Calculated properties

NNaSn (P6<sub>3</sub>mc) was studied in r2SCAN+rVV10, where its modulus of rigidity (G) equals 38 GPa and its tensile modulus equals 96 GPa.

Within r2SCAN, against HSE06's band edges, interstitial H in Mg3P2 (P-3m1) is found to have a donor transition level below the conduction band minimum of 0.84 eV, a deepest defect level measured from the nearest band edge of 0.84 eV, an acceptor ionization energy of 1.02 eV and a ΔE<sub>form</sub>(H_i, q = +1) at the VBM of 0.77 eV.

MoNiP (Pnma) was studied in DFT-r2SCAN, where its modulus of rigidity (G) equals 77 GPa and its tensile modulus equals 210 GPa.

A (111)-oriented surface of Al<sub>16</sub>Nb<sub>6</sub>Pd<sub>7</sub> (Fm-3m) was studied in r2SCAN+rVV10, where its surface formation energy equals 1.65 J m⁻².